We ran HISS on the (001) surface of BaCuSi (space group P213) (6.5 Å film) (remark: doubtful: it includes the strain energy of another functional's geometry) and found that its surface energy per unit area is 0.69 J m⁻².
We ran DFT-r2SCAN on BiRuSb(110) (space group P2₁/c, #14) (film thickness 8.7 Å) and found that its surface energy per unit area is 1.18 J m⁻².
We ran DFT-HSE06 on PdCrP(101̄0) (space group P6̄2m, #189) (film thickness 10.9 Å) (remark: doubtful: it includes the strain energy of another functional's geometry) and found that its surface energy per unit area is 1.28 J m⁻².
We ran DFT-HSE06 on Zn₂AuTi(110) (space group F4̄3m, #216) (film thickness 11.0 Å) (remark: doubtful: it includes the strain energy of another functional's geometry) and found that its surface energy per unit area is 1.26 J m⁻².
When CaGeO₃(112̄0) (space group R3̄, #148) (film thickness 7.7 Å) is calculated with DFT (LDA) (remark: doubtful: it includes the strain energy of another functional's geometry), the surface energy per unit area is 1.25 J m⁻².
We ran DFT-r2SCAN on TiWHf₂O₈(001) (space group Immm, #71) (film thickness 10.1 Å) (remark: doubtful) and found that its surface energy per unit area is 0.97 J m⁻².
When the (010) surface of InAl3AsSb3 (space group Cm) (4.3 Å film) is calculated with DFT-r2SCAN, the surface energy per unit area is 0.47 J m⁻².
We ran DFT-r2SCAN on AuScBaTe₃(001) (space group P2₁/m, #11) (film thickness 9.6 Å) and found that its surface energy per unit area is 0.28 J m⁻².
We ran PET-OMAD-S (machine-learned potential) on the (100) surface of Nb2CN (space group Imm2) (4.5 Å film) and found that its surface energy per unit area is 2.82 J m⁻².
We ran PET-OMat-S (machine-learned potential) on the (110) surface of Sc3BC3 (space group P4/mmm) (4.7 Å film) and found that its surface energy per unit area is 1.09 J m⁻².
We ran rev-vdW-DF2 on BiPd₄Pt₄(100) (space group I4/mmm, #139) (film thickness 16.9 Å) (remark: doubtful: it includes the strain energy of another functional's geometry) and found that its surface energy per unit area is 1.96 J m⁻².
We ran DFT-PBEsol on Pd₄PtTa₂(100) (space group C2/m, #12) (film thickness 13.3 Å) and found that its surface energy per unit area is 2.38 J m⁻².